Simulation summary

crystal	symmetry	system	functional	remark	result	measured
Nb4V2Mo3	P-3m1	-	MACE-MPA-0 (machine-learned potential)	-	formation energy per atom -0.1 eV atom⁻¹	-
Th4N4I3Br	I4mm	-	DFT-PBEsol	-	minimum optical phonon frequency ω_min at the Γ point (imaginary modes negative) 60.59 cm-1; mean high-frequency relative permittivity 6.045; polarization-averaged long-wavelength refractive index 2.459; Δn (ne − no) -0.322	-
F6 Hf1 Zn1	#148	-	DFT-r2SCAN	without LO-TO splitting	highest optical phonon frequency at Γ 651 cm-1	-
TiSi4C5	P3m1	-	SCAN+rVV10	-	theoretical lowest direct band-gap energy E_dir 1.780 eV	-
Cu2 Ti3	#139	-	BLYP	-	V/N 16 Å^3/atom	-
Ca1 Pt2 Sc1 Ta1	#119	-	DFT-PBEsol	without LO-TO splitting	highest optical phonon frequency at Γ 277 cm-1	-
Cu3 In1 Sb1	#187	-	WC	-	V/N 17 Å^3/atom	-
InGa4P2As3	R3m	+2.4% biaxial strain in the (0001) plane, other dimensions held	DFT-PBEsol	without LO-TO splitting	highest optical phonon frequency at Γ 351 cm-1	-
Ca1 Mg1 Pb1	#129	pressure: 2 GPa	DFT-r2SCAN	-	lattice constant a 4.594 angstrom; c lattice constant 7.663 angstrom; density ρ 5.578 g/cm^3; average nearest-neighbor distance ⟨dNN⟩ 3.042 angstrom; average nearest-neighbor distance at the 9-coordinate Pb site 3.151 angstrom	-
Cs2AlBr5	P4/mmm	-	PBEsol+D3(BJ)	-	shear modulus (VRH average) 9.99 GPa; VRH-averaged elastic modulus E 25.24 GPa; elastic constant C11 35.91 GPa; elastic constant C12 1.90 GPa; elastic constant C13 9.74 GPa	-
CaAu2Ge2	I4/mmm	on the lattice of CaPd2Ge2	DFT (LDA)	-	average DOS within approximately ±0.2 eV of the Fermi level 0.259 states/eV per atom	-
fcc palladium	-	+0.75% isotropic strain within the (111) plane	DFT-PBEsol	-	room-temperature resistivity 8 μΩ·cm	unstrained Pd (Fm-3m): resistivity = 10.8 μΩ cm (bulk value)
Al1 Br6 In1 Ra1	#146	-	HSE06+D3(BJ)	-	V/N 37 Å^3/atom	-
corundum-type vanadium trioxide	-	-3.6% (10-10) biaxial strain, out-of-plane dimension fixed	OFR2	-	theoretical band-gap energy 0.0 eV	unstrained V2O3 (phase not stated): band gap = 0.66 eV (low-temperature insulating phase)
TiIrCoAl	F-43m	-	DFT-r2SCAN	-	minimum optical phonon frequency ω_min at the Γ point (imaginary modes negative) 191.9 cm-1	-
Co1 I3	#148	pressure: 1.5 GPa	PBEsol+DMFT	-	max. long-lived d moment (PM state) 0.000 Bohr magnetons; largest instantaneous d-shell moment m_inst 1.292 Bohr magnetons	-